DFT results

1. amorphous oxide with a metal composition of In:Ga:Zn = 1:4:1, Ga atom (with a share of the trapped electrons; neighbours O at 1.93, 1.97, 2.05 and 2.09 Å; nearest metal Ga at 2.54 Å; 1.73 Å from the defect) at an O vacancy (charge 0; the missing O was bonded to 2 Ga; nearest metals Ga at 1.7 Å, Ga at 1.7 Å, Zn at 2.7 Å, Ga at 2.9 Å and Zn at 3.1 Å): HSE06 on r2SCAN geometries (remark: such values missed their lab check; a learned potential made the glass) quadrupole coupling C_Q of ⁷¹Ga -20.0 MHz, field-gradient asymmetry η 0.14
2. amorphous InGaO_x (In/Ga = 1/5), Ga atom (bonded to 5 O; 3.37 Å from the defect) at an O vacancy (charge 0; the missing O was bonded to 3 Ga; nearest metals Ga at 1.5 Å, Ga at 1.5 Å, Ga at 3.4 Å, Ga at 3.7 Å and Ga at 3.7 Å): DFT-r2SCAN (remark: such values missed their lab check; a learned potential made the glass; includes a lasting rearrangement of the glass) quadrupole coupling C_Q of ⁷¹Ga 16.4 MHz, field-gradient asymmetry η 0.44
3. amorphous oxide with a metal composition of In:Ga:Zn = 3:2:1, Ga atom (bonded to 4 O; 3.55 Å from the defect) at interstitial H (charge -1; as a hydroxyl; nearest metals In at 2.4 Å, Zn at 2.4 Å, In at 2.5 Å, Ga at 2.6 Å and In at 3.1 Å): HSE06 on r2SCAN geometries (remark: such values missed their lab check; a learned potential made the glass; metals trap two of the electrons, and in HSE06 such forms are almost never as stable as charge +1) quadrupole coupling C_Q of ⁷¹Ga 22.3 MHz
4. amorphous In-Ga oxide (In:Ga = 1:2), Ga atom (bonded to 5 O; to 4 O without the defect; 2.56 Å from the defect) at interstitial H (charge -1; as a hydroxyl; nearest metals Ga at 2.5 Å, Ga at 2.6 Å, In at 2.6 Å, Ga at 2.8 Å and In at 2.8 Å): LAK on r2SCAN geometries (remark: such values missed their lab check; a learned potential made the glass; metals trap two of the electrons, and in HSE06 such forms are almost never as stable as charge +1; includes a lasting rearrangement of the glass) quadrupole coupling C_Q of ⁷¹Ga -24.3 MHz
5. amorphous GaZnO_x (Ga/Zn = 5/1), Ga atom (bonded to 4 O at 1.81 to 1.90 Å) (the higher in coupling of 2 such), defect-free, melt-quenched sample 7: LAK on r2SCAN geometries (remark: such values missed their lab check; a learned potential made the glass) quadrupole coupling C_Q of ⁷¹Ga 18.7 MHz
6. amorphous InGaO_x (In/Ga = 1/1), Ga atom (bonded to 4 O; 3.49 Å from the defect) at an O vacancy (charge +2; the missing O was bonded to 3 In and 1 Ga; nearest metals In at 2.0 Å, In at 2.1 Å, Ga at 2.3 Å, In at 2.5 Å and Ga at 3.3 Å): LAK on r2SCAN geometries (remark: such values missed their lab check; a learned potential made the glass) quadrupole coupling C_Q of ⁷¹Ga -17.8 MHz
7. amorphous oxide with a metal composition of In:Ga:Zn = 2:3:1, Ga atom (bonded to 4 O; 2.82 Å from the defect) at interstitial H (charge +1; as a hydroxyl; nearest metals Ga at 2.5 Å, In at 2.6 Å, Zn at 2.7 Å, In at 2.8 Å and Ga at 2.8 Å): HSE06 on r2SCAN geometries (remark: such values missed their lab check; a learned potential made the glass; the sign means little, as η is near 1) quadrupole coupling C_Q of ⁷¹Ga -22.3 MHz
8. amorphous GaZnO_x (Ga/Zn = 1/2), Ga atom (bonded to 4 O at 1.80 to 1.88 Å) (the lower in coupling of 2 such), defect-free, melt-quenched sample 3: LAK on r2SCAN geometries (remark: such values missed their lab check; a learned potential made the glass) quadrupole coupling C_Q of ⁷¹Ga -12.6 MHz
9. amorphous GaZnO_x (Ga/Zn = 1/1), Ga atom (bonded to 4 O at 1.84 to 1.89 Å), defect-free, melt-quenched sample 3: LAK on r2SCAN geometries (remark: such values missed their lab check; a learned potential made the glass) quadrupole coupling C_Q of ⁷¹Ga 10.8 MHz
10. amorphous Ga-Zn oxide (Ga:Zn = 2:1), Ga atom (bonded to 4 O; 3.91 Å from the defect) at an O vacancy holding one H (charge +1; as H on metal; the missing O was bonded to 2 Ga and 2 Zn; nearest metals Zn at 1.9 Å, Ga at 1.9 Å, Zn at 2.4 Å, Ga at 2.4 Å and Zn at 3.4 Å): DFT-r2SCAN (remark: such values missed their lab check; a learned potential made the glass) quadrupole coupling C_Q of ⁷¹Ga 23.6 MHz, field-gradient asymmetry η 0.17
11. amorphous Ga2O3, Ga atom (bonded to 4 O; 3.90 Å from the defect) at an O vacancy with one H 3.0 Å away (charge -1; as H on metal; the missing O was bonded to 3 Ga; the metals nearest to the vacant site are Ga at 1.0 Å, Ga at 1.8 Å, Ga at 2.5 Å, Ga at 3.0 Å and Ga at 3.2 Å): HSE06 on r2SCAN geometries (remark: such values missed their lab check; a learned potential made the glass; metals trap two of the electrons; includes a lasting rearrangement of the glass; the sign means little, as η is near 1) quadrupole coupling C_Q of ⁷¹Ga -12.4 MHz
12. amorphous InGaO_x (In/Ga = 2/1), Ga atom (bonded to 5 O; 3.98 Å from the defect) at an O vacancy (charge 0; the missing O was bonded to 3 In and 1 Ga; nearest metals In at 2.0 Å, In at 2.1 Å, In at 2.1 Å, Ga at 2.3 Å and Ga at 4.0 Å): DFT-r2SCAN (remark: such values missed their lab check; a learned potential made the glass; it may ionize in a larger cell) quadrupole coupling C_Q of ⁷¹Ga 15.6 MHz, field-gradient asymmetry η 0.62